Computed values

compound	symmetry	functional	remark	result
rhombohedral Mg$_4$S$_3$O$_5$	R3	r2SCAN+D3(BJ)-ATM	-	directional harmonic mean hole mass ⟨1/m$_h$*⟩⁻¹ 1.949 m_0; highest Gamma-point phonon wavenumber of the calculated cell 771.1 cm⁻¹; MgO$_2$–MgS$_2$ mixing energy (Pa$\bar{3}$ endmembers as reference) 43.57 meV/atom
rhombohedral SnPb$_3$O$_6$	R$\bar{3}$	TM	-	directional harmonic mean hole mass ⟨1/m$_h$*⟩⁻¹ 1.299 m_0
orthorhombic ordered K$_{0.5}$Li$_{2.5}$H$_2$At	C222	r2SCAN	doubtful	directional harmonic mean hole mass ⟨1/m$_h$*⟩⁻¹ 2.258 m_0
NaNiCl3	R-3	HISS	doubtful	directional harmonic mean hole mass ⟨1/m$_h$*⟩⁻¹ 1.969 m_0
CsMgAs	P4/nmm	r2SCAN	doubtful	directional harmonic mean hole mass ⟨1/m$_h$*⟩⁻¹ 0.748 m_0
rhombohedral MgBaS$_2$O$_8$	R$\bar{3}$	LDA	-	directional harmonic mean hole mass ⟨1/m$_h$*⟩⁻¹ 2.740 m_0
orthorhombic TaScN$_2$O	Pmc2$_1$	AM05	-	directional harmonic mean hole mass ⟨1/m$_h$*⟩⁻¹ 0.644 m_0
rhombohedral KB$_2$SbO$_6$	R$\bar{3}$	r2SCAN	doubtful	directional harmonic mean hole mass ⟨1/m$_h$*⟩⁻¹ 3.163 m_0